Q: What does r2SCAN-D4/SMD//B3LYP-D4 give for the NH$_{3}$-mediated aqueous hydrolysis of the Si-O linkage of the cluster Si(OH)$_{3}$-OPO(OH)$_{2}$ (phosphosilicate glass model) (with 3 extra explicit water molecules and 1 M etchant, via an associative route other than the lowest route identified) (remark: this method missed its lab check)?
A: The largest free energy barrier at 25 °C measured from the reactants or any preceding minimum is 51.2 kJ/mol.

Q: What does PBE0-D3(BJ)/SMD//B3LYP-D4 give for the aqueous oxidation of the Si-Si bond of SiF3-SiF3 (a cluster model of silicon) by HO2⁻ (3 further explicit waters, etchant at 1 mol/L, multistep oxidation) (remark: this method missed its lab check)?
A: The largest free energy barrier at 25 °C measured from the reactants or any preceding minimum is 28.8 kJ/mol and the log10 k (Eyring, per bond, k in s⁻¹, 25 °C, 1 M etchant) is 7.7.

Q: What does LC-ωPBE-D3(BJ)/SMD//B3LYP-D4 give for the aqueous cleavage of the Si-Ge bond of Si(GeH3)(OH)2-GeH3 (a cluster model of SiGe) by HF2⁻ (6 further explicit waters, etchant at 1 mol/L, associative path) (remark: this method missed its lab check; ωB97M-V's barriers for Ge and SiGe are far above those from measured etch rates)?
A: The largest free energy barrier at 25 °C measured from the reactants or any preceding minimum is 57.1 kJ/mol and the log10 k (Eyring, per bond, k in s⁻¹, 25 °C, 1 M etchant) is 2.8.

Q: What does DLPNO-CCSD(T)/CBS//B3LYP-D4 plus ωB97M-V/SMD solvation give for the BN cluster model B(NH$_{2}$)$_{2}$–NHB(NH$_{2}$)$_{2}$ undergoing B–N bond cleavage by HF (aq) (plus 3 explicit H2O, etchant conc. 1 M, proceeding associatively) (remark: this method missed its lab check; probably overstates the barrier, as another protonated group would leave first)?
A: The largest free energy barrier at 25 °C measured from the reactants or any preceding minimum is 43.9 kJ/mol and the log10 k (Eyring, per bond, k in s⁻¹, 25 °C, 1 M etchant) is 5.1.

Q: What does LC-ωPBE-D3(BJ)/SMD//B3LYP-D4 give for the breaking of the Ta-O bond in a cluster model of Ta$_{2}$O$_{5}$, TaO(OH)$_{2}$-OTaO(OH)$_{2}$, on reaction with OH⁻ in the aqueous phase (extra explicit H2O: 6, etchant: 1 mol/L, reaction type: hydrolysis) (remark: this method missed its lab check; the metal has fewer neighbors than in many solids, so may react far more easily than its film; the metal may hold too few waters; ωB97M-V's barriers on metals are below measured ones; forms with a further bridge, which can be much lower, were left out)?
A: The largest free energy barrier at 25 °C measured from the reactants or any preceding minimum is 59.8 kJ/mol and the log10 k (Eyring, per bond, k in s⁻¹, 25 °C, 1 M etchant) is 2.3.

Q: What does LC-ωPBE-D3(BJ)/SMD//B3LYP-D4 give for the aqueous cleavage of the Si-O bond of Si(OH)3-OSn(OH)3 (a cluster model of a silicate of Sn) by acid hydrolysis with H3O⁺ (3 further explicit waters, etchant at 1 mol/L, an alternative to the lowest path found, associative path) (remark: this method missed its lab check; the metal has fewer neighbors than in many solids, so may react far more easily than its film; the metal may hold too few waters; forms with a further bridge, which can be much lower, were left out)?
A: The largest free energy barrier at 25 °C measured from the reactants or any preceding minimum is 61.6 kJ/mol.

Task: estimate the LC-ωPBE-D3(BJ)/SMD//B3LYP-D4 result for the hydrolysis of the Si-Si bond in Si(OH)$_{3}$-SiF$_{3}$ (a cluster model of silicon) in aqueous solution (pure water, 3 explicit water molecules added, via the associative pathway) (remark: this method missed its lab check).
Answer: largest free energy barrier at 25 °C measured from the reactants or any preceding minimum 65.6 kJ/mol and per-bond log10 TST rate (rate in s⁻¹) in water alone at T = 25 °C 1.3

Q: What does r2SCAN-D4/SMD//B3LYP-D4 give for the aqueous cleavage of the Ge-O bond of Ge(OH)-OGeOH (a cluster model of GeO) by HF2⁻ (3 further explicit waters, etchant at 1 mol/L, associative path) (remark: this method missed its lab check)?
A: The Gibbs free energy of activation ΔG‡ at 25 °C for the greatest climb from the reactants or any previously reached minimum (whether or not on the path) is 59.5 kJ/mol and the log10 k (Eyring, per bond, k in s⁻¹, 25 °C, 1 M etchant) is 2.4.

Task: estimate the ωB97M-V/SMD//B3LYP-D4 result for acetic-acid cleavage of the Si–N bond in Si(NHSiH$_{3}$)$_{2}$(OH)–NHSiH$_{3}$ (Si3N4 cluster model) in aqueous solution (plus 3 explicit H2O, etchant conc. 1 M, proceeding associatively) (remark: this method missed its lab check; ωB97M-V's Si-N barriers are far below those from measured etch rates).
Answer: largest free energy barrier at 25 °C measured from the reactants or any preceding minimum 54.6 kJ/mol, log10 k (Eyring, per bond, k in s⁻¹, 25 °C, 1 M etchant) 3.2 and Eyring log(k$_{2}$/M⁻¹ s⁻¹) per bond at 25 °C and infinite dilution 3.2

Task: estimate the LC-ωPBE-D3(BJ)/SMD//B3LYP-D4 result for the wet-chemical oxidation of silicon by an aqueous HF/H$_{2}$O$_{2}$ mixture as modeled at the Si-Si bond of the SiH(SiH$_{3}$)(OH)-SiH$_{3}$ cluster (explicit solvation +3 H2O, 1 M etchant, components pre-bound, alternative to the lowest path located, stepwise oxidation) (remark: this method missed its lab check).
Answer: largest free energy barrier at 25 °C measured from the reactants or any preceding minimum 128.8 kJ/mol

Task: estimate the ωB97M-V/SMD//B3LYP-D4 result for F⁻ attack on the Si-Si bond of Si(OH)$_{3}$-Si(OH)$_{3}$ in aqueous solution (silicon cluster model) (plus 3 explicit H2O, etchant conc. 1 M, proceeding associatively) (remark: this method missed its lab check).
Answer: largest free energy barrier at 25 °C measured from the reactants or any preceding minimum 61.9 kJ/mol, log10 k (Eyring, per bond, k in s⁻¹, 25 °C, 1 M etchant) 1.9 and Eyring log(k$_{2}$/M⁻¹ s⁻¹) per bond at 25 °C and infinite dilution 1.9

Q: What does PBE0-D3(BJ)/SMD//B3LYP-D4 give for the breaking of the Si-N bond in a cluster model of SiCN, SiF$_{3}$-NHSi(CH$_{3}$)$_{3}$, on reaction with OH⁻ in the aqueous phase (plus 3 explicit H2O, etchant conc. 1 M, proceeding associatively) (remark: this method missed its lab check; another path, with a much lower barrier, may be taken instead; ωB97M-V's Si-N barriers are far below those from measured etch rates)?
A: The largest free energy barrier at 25 °C measured from the reactants or any preceding minimum is 42.2 kJ/mol and the log10 k (Eyring, per bond, k in s⁻¹, 25 °C, 1 M etchant) is 5.4.